Simulation summary

r2SCAN meta-GGA run on LaLi5 (F-43m) finished: theoretical band-gap energy = 0.00 eV
SG4 run on CuLi2IrH6 (#164) finished: enthalpy of formation = -0.25 eV atom⁻¹